First-principles data

SnCl4 on an initially clean (110) surface of NiAl (molecular adsorption, coverage 1.08 nm⁻²) was studied in r2SCAN+rVV10 (remark: partly dissociated, with a bond stretched by over 18%; at best metastable, as a reacted form is lower in r2SCAN+rVV10), where its shortest Sn-Ni bond length between adsorbate and surface equals 2.61 angstrom, its shortest Cl-Al bond length between adsorbate and surface equals 2.26 angstrom and its largest Sn-Cl bond length change upon adsorption equals 0.613 angstrom.